Computed values

* H2O* on Br-precovered Mo(321), 6.3 Br nm⁻², slab area 1.11 × 10⁻¹⁴ cm² per cell: rev-vdW-DF2 minimum bond length from adsorbed-species oxygen to surface molybdenum 2.30 angstrom, longest O-H bond length in the adsorbate 0.99 angstrom